monoclinic PuAgKCl5 (space group C2/c, No. 15) / r²SCAN+rVV10 / Js: 0.25 T
tetragonal Mo2YbNaO8 (space group I-4, No. 82) / r²SCAN / Js: 0.079 T
tetragonal Gd4CeN5 (space group I4/m, No. 87) / r²SCAN / Js: 2.15 T / spin polarization P at the Fermi energy: 73 %
orthorhombic Al2Sr3 (space group Cmmm, No. 65) / r²SCAN / Js: 0.028 T / spin polarization P at the Fermi energy: 0.0 %
trigonal Os2FeO8 (space group P-3, No. 147) / r²SCAN+rVV10 / Js: 0.15 T / spin polarization P at the Fermi energy: -100 %
orthorhombic IrLa5Ge2 (space group Pbam, No. 55) / r²SCAN / Js: 0.041 T / spin polarization P at the Fermi energy: -13 %
tetragonal AuBa4 (space group I41/amd, No. 141) / r²SCAN / Js: 0.022 T / spin polarization P at the Fermi energy: -17 %
Ag3MnBr2F6 (space group C2/m) / r²SCAN+U / Js: 0.13 T / spin polarization P at the Fermi energy: 52 %